Crystal, Space group, Theory, Bulk modulus [GPa]
tetragonal AuIrTi4, No. 123, hybrid DFT (HSE06), 172